Formula; Space group; Case; Theory; Remark; Average volume per atom [Å3/atom]
In3GaSe4; I-42m; -; GGA-PBEsol; -; 26
Sn3MgO4; P4mm; -; MACE-MPA-0+D3(BJ) (machine-learned potential); -; 18
Pb3P2As4Cl4; P3m1; -; optB88-vdW; -; 28
PbCdCs2Br6; Fm-3m; -2% equibiaxial strain in (001); GGA-PBEsol; -; 35
Cd4CBr4; I4/mmm; -; r²SCAN; -; 22
Ba2CaTi3O9; Amm2; -; rigid-ion Morse (force field); doubtful; 12
SnInAg9Sb; P4mm; -; SevenNet-l3i5 (machine-learned potential); -; 20
AlIn5P6; P3m1; -; PBEsol+D3(BJ); -; 24
MgZn3O4; P1; Cm order with 42% unlike pairs; rigid-ion Morse (force field); -; 12
ordered Cd0.4Zn0.6Se0.2Te0.8; R3m; -2.4% [1-100] uniaxial strain; MACE-MPA-0 (machine-learned potential); -; 31
SnHf3O8; Pmm2; +1% [100] uniaxial strain; GGA-PBE; -; 11
Sn3HfS3Se5; Pm; -1.5% equibiaxial strain in (001); SevenNet-0+D3(BJ) (machine-learned potential); -; 24
VTa3O10; Amm2; +1.6% equibiaxial strain in (001); r²SCAN; -; 17
Co4NiSi10; Immm; +0.8% biaxial strain in the (001) plane; MACE-MPA-0 (machine-learned potential); -; 13
MgGaAlSe4; I-4; at 4 GPa; PET-MAD-S 1.6+D3(BJ) (machine-learned potential); -; 23
ordered TiSnS3.5Se0.5; P3m1; +1.6% [1-100] uniaxial strain; PET-OMat-S+D3(BJ) (machine-learned potential); -; 21